DFT results

Crystal	Symmetry	System	Theory	E_vac − E_CBM [eV]
K3CeP2S8(0 1 0) surface	#14	K termination above K and S, from the bulk band edges	r2SCAN+rVV10	2.69
AlVO4(1 0 0) surface	#20	Al termination above 2 O, from the bulk band edges	DFT-r2SCAN	4.64
Ba2LaTaO6	C2/m	(11-1) surface, ending in O over LaTaO2, from the bulk band edges	DFT-r2SCAN	1.14
Al2TeO6(1 0 1) surface	#136	O termination above Al, O, O and Te, from the bulk band edges	DFT-HSE06	4.00